DFT results

intermetallic NdNi₄Cu [Cmmm], -1.5% (001) biaxial strain / DFT-PBEsol (remark: doubtful: the cells may be in different spin or electronic states, so their differences needn't come from the stated change) / minimum distance from Nd to its nearest neighbors: 2.719 angstrom